When Y₃Ir₂AgIn₃ (P6̄2m, hexagonal) is calculated with r2SCAN, the E_form is -0.73 eV per atom.